Calculations on PdAu2O4 [#130] with DFT-r2SCAN yield a colour CIELAB (L*) of 63, a colour CIELAB (a*) of 1, a colour CIELAB (b*) of -3 and a colour CIELAB (C*) of 4.
With DFT-r2SCAN, we obtain for Ag5Zn2F12 [C2/m] a computed band gap of 0.37 eV.